Computed values

Within r2SCAN, Bi7NbSi8O28 in P1 is found to have a calculated band gap of 0.91 eV.
Within r2SCAN+rVV10, W₃Ru₅B₂ in P4/mbm is found to have a volume of 12.7 Å³ per atom.
The H interstitial (Hᵢ) in In₃AlO₆ in R3̄ was studied in the study of a defect (r2SCAN, against HSE06's band edges), where its defect's formation energy in mid-gap, under the growth that favours it equals 0.08 eV.
Within r2SCAN, Pb₁₆FeZr₁₅O₄₈ in P1 (remark: the magnetic order is undecided) is found to have a magnetic moment of 0.05 μB per atom.
Ti₂VO₆ in P4₂/mnm was studied in r2SCAN+U+rVV10, where its calculated least direct gap equals 1.33 eV.
Within derived from a search for surface states (r2SCAN), BeGeN2 in Pna21 (remark: may differ on a face or cut of like energy) is found to have a share of the crystal's semilocal gap that the face keeps of 72 %.
Within r2SCAN, the (110) surface of Pt3Sb in I4/mmm is found to have a surface energy of 0.47 J/m².
a (101̄2)-oriented ZrTi₂N surface in P6₃/mmc was studied in r2SCAN, where its surface energy equals 1.93 J/m².
PrGd₇Mo₁₂O₄₈ in Cm was studied in r2SCAN, where its density equals 4.41 g/cm³ and its energy above competing phases equals 12 meV/atom.
BiMnO(AsO₄) in P1̄ was studied in r2SCAN, where its volume equals 13.8 Å³ per atom.
A neutral Nb vacancy in InNbO4 in P2/c (Nb-rich) was studied in r2SCAN, where its formation energy equals 15.15 eV.
USnTe₄ in P2/m was studied in r2SCAN+rVV10, where its magnetic moment equals 0.00 μB per atom.
A neutral Te vacancy (V_Te) in CdAlSbTe in R3m (in the tellurium-rich limit) was studied in r2SCAN+rVV10, where its formation energy equals 2.53 eV.
Si substituting for Al (Si_Al) in AlNbBr₈ in Cmcm was studied in the study of a defect in HSE06 (with r2SCAN+rVV10's lattice and size correction), where its defect's deepest level by HSE06, from the nearer band edge equals 0.76 eV and its dopant donor level below the conduction-band bottom, by HSE06 equals 0.76 eV.
Within r2SCAN, YZn5 in P6/mmm is found to have a density of 6.95 g/cm³, an energy above competing phases of -5 meV/atom, a cohesive energy of 2.25 eV/atom and a states at Fermi level of 0.29 per eV per atom.
Within r2SCAN, Sc3Ni2In3 in P-62m is found to have a volume of 18.9 Å³ per atom.